First-principles data

the Nb₅Pt₄Cu (110) surface (space group P4/mmm) (7.9 Å slab) was studied in HSE06, where its work function equals 4.39 eV.

A Br-on-Te substitution in W₂Mo₂S₇Te (space group Pm) (on 1 of 4 sublattice sites) was studied in optB88-vdW (remark: doubtful: it includes the strain energy of another functional's geometry), where its substitution energy equals 0.20 eV.

A Bi-on-Fe substitution in Cs₃FeBr₅ (space group I4/mcm) (on 1 of 4 sublattice sites) was studied in LDA, where its net spin moment of the cell equals 13 μB and its largest spin moment on one atom equals 3.446 μB.

Zr₂TiGeO₈ (space group Cmm2) was studied in r²SCAN, where its lattice constant a equals 6.622 Å, its lattice constant b equals 6.630 Å and its lattice constant c equals 6.208 Å.

A neutral Ta monovacancy in LaTa₂N₄ (space group Cmcm) (42-atom supercell, referenced to the pure elements) was studied in optPBE-vdW (remark: doubtful: it includes the strain energy of another functional's geometry), where its defect formation energy equals 4.69 eV.

Within r²SCAN, a Br-on-F substitution in a sheet of TiF (on 1 of 18 sublattice sites) is found to have a density of states within about 0.4 eV of the Fermi level of 0.421 states/eV per atom.

the CaHOAt (010) surface (space group C2/m) (6.2 Å slab) was studied in r²SCAN, where its ionization potential equals 5.71 eV.

Within rev-vdW-DF2, the Au₅Zn₂Al₂ (110) surface (space group C2/m) (8.2 Å slab) is found to have a work function of 4.90 eV.

A neutral Nb-on-Rh antisite in Nb6RhAu (space group Pm-3) (32-atom cell, from the pure elements) was studied in PBEsol, where its defect formation energy equals 0.95 eV.

Within r²SCAN, GaAlNAs (space group Pmn2₁) is found to have an energy of formation of -0.65 eV per atom.

Within PBEsol, the BaAgF₆ (010) surface (space group C2/m) (7.7 Å slab) is found to have a work function of 7.77 eV.

Magnéli phase Ti₅O₉ was studied in HSE06 (remark: doubtful: the cell isn't fully relaxed), where its density of states within about 0.4 eV of the Fermi level equals 0.004 states/eV per atom and its largest spin moment on one atom equals 0.710 μB.

the Ba₂PtAl₂ (112̄0) surface (space group R3̄m) (8.6 Å slab) was studied in PET-OMAD-S (machine-learned potential), where its surface energy equals 0.62 J/m².

A neutral Rh-on-Ni antisite in RhPtNi2Ge2 (space group P4mm) (24-atom cell, from the pure elements) was studied in SCAN+rVV10 (remark: doubtful: it includes the strain energy of another functional's geometry), where its defect formation energy equals 0.17 eV.

Within PBEsol, an In-on-Mg substitution in MgTi₂Sn (space group P4/mmm) (on 1 of 8 sublattice sites) is found to have a substitution energy of -0.34 eV.

Within SCAN, CuAg₂InTiSe₄ (space group P4̄2m) is found to have a mean electron mass of 0.71 electron masses.